Calculated properties

1. monoclinic Au5Sn2Sb2 (C2/m), neutral Sn vacancy, 27-site supercell: GAM near-Fermi-level density of states (DOS, window half-width ≈ 0.4 eV) 0.398 states/eV per atom
2. trigonal Mo2Cr (P-3m1), Re incorporated on the Mo sublattice, 1/18 substitution: PBEsol (remark: doubtful) near-Fermi-level density of states (DOS, window half-width ≈ 0.4 eV) 0.803 states/eV per atom
3. tetragonal K2TiFeO6 (P4mm), neutral O vacancy (next to 1 Fe), 40-site supercell: PBEsol near-Fermi-level density of states (DOS, window half-width ≈ 0.4 eV) 0.283 states/eV per atom, spin polarization P close to the Fermi level 14.97 %, net magnetic moment of the simulation cell (spin only) 12.36 Bohr magnetons, highest spin moment of any atom 2.961 Bohr magnetons
4. MoCo6Al (P-6m2), neutral Co vacancy (site 2 of 2), 24-atom cell: r2SCAN near-Fermi-level density of states (DOS, window half-width ≈ 0.4 eV) 0.947 states/eV per atom, spin polarization P close to the Fermi level -41.80 %, net magnetic moment of the simulation cell (spin only) 19.58 Bohr magnetons, highest spin moment of any atom 1.631 Bohr magnetons
5. trigonal ordered Hf0.5Ti0.5Se1.5Te0.5 (P3m1): rVV10 (remark: doubtful) near-Fermi-level density of states (DOS, window half-width ≈ 0.4 eV) 0.429 states/eV per atom
6. orthorhombic Cu2GeSeTe2 (Cmc2_1), neutral Se vacancy, 36-site supercell: PBEsol (remark: doubtful: it relaxed to a cell whose proportions differ from the given one's by over 8%) near-Fermi-level density of states (DOS, window half-width ≈ 0.4 eV) 0.338 states/eV per atom
7. Pt3In2 (P63/mmc): BEEF-vdW (remark: doubtful) near-Fermi-level density of states (DOS, window half-width ≈ 0.4 eV) 0.223 states/eV per atom
8. W5Ge4Si6 (I4mm), Bi substituting for Ge (site 3 of 4), 12.5% Bi: MS0 near-Fermi-level density of states (DOS, window half-width ≈ 0.4 eV) 0.208 states/eV per atom
9. tetragonal CaNiSi3 (I4mm): r2SCAN near-Fermi-level density of states (DOS, window half-width ≈ 0.4 eV) 0.264 states/eV per atom
10. Co8PdS8 (I4/mmm), Zn substituting for Co, 1 in 16: PBEsol near-Fermi-level density of states (DOS, window half-width ≈ 0.4 eV) 0.569 states/eV per atom
11. Ni6In2SnSb (P-6m2), neutral Ni vacancy (next to 3 In, 5 Ni and 3 Sn), 30-atom cell: HSE06 near-Fermi-level density of states (DOS, window half-width ≈ 0.4 eV) 0.398 states/eV per atom
12. monoclinic W3As5Br (Cm), long dopant–dopant distance: vdW-DF3-opt1 near-Fermi-level density of states (DOS, window half-width ≈ 0.4 eV) 0.515 states/eV per atom
13. tetragonal Ru2PtNiAl4 (P4/mmm), Cu incorporated on the Ni sublattice, 1/4 substitution: LDA near-Fermi-level density of states (DOS, window half-width ≈ 0.4 eV) 0.287 states/eV per atom
14. rhombohedral Sc3Hf5N8 (R-3m), neutral Hf-on-Sc antisite defect, 32-site supercell: HSE06 near-Fermi-level density of states (DOS, window half-width ≈ 0.4 eV) 0.227 states/eV per atom
15. hexagonal Ta3AlB8 (P6/mmm), neutral Al vacancy, 48-site supercell: PBEsol near-Fermi-level density of states (DOS, window half-width ≈ 0.4 eV) 0.228 states/eV per atom
16. monoclinic Au3GaAl2 (P2_1/m), neutral Al-on-Ga antisite defect, 24-site supercell: PBEsol near-Fermi-level density of states (DOS, window half-width ≈ 0.4 eV) 0.269 states/eV per atom